Computed values

Crystal & Case & Theory & Remark & Lower limit of log_10[R_uptake(Cu(111))/R_uptake(HfO2)] at 150 °C & Lower limit of log_10[R_uptake(Cu(111))/R_uptake(HfO2)] at 250 °C & Lower limit of log_10[R_uptake(Cu(111))/R_uptake(HfO2)] at 350 °C & Upper limit of the common logarithm of the uptake rate on Cu(111) divided by that on HfO2, 150 °C & Upper limit of the common logarithm of the uptake rate on Cu(111) divided by that on HfO2, 250 °C & Upper limit of the common logarithm of the uptake rate on Cu(111) divided by that on HfO2, 350 °C \\
\hline
bare Cu(111) versus amorphous HfO2 with 6.7 OH per nm² & initial uptake of (cyclopentadienyl)tris(dimethylamido)hafnium after the inhibitor acetylacetone (enol) (100 Pa; a layer with a one-molecule gap in each cell wherever it stays), precursor at 10 Pa & transition-state theory on r²SCAN+rVV10 (no better than guessing on published processes) & this method missed its lab check on sticking probabilities; first steps on ideal surfaces, not a film's selectivity; one patch of a glass that a learned potential made; the limits are for a further step that takes 1 s or no time; this approach missed its lab check on selectivity; uptake on Cu(111) is rough; uptake on HfO2 is rough & -0.6 & -2.9 & -4.4 & 11.3 & 9.0 & 7.4 \\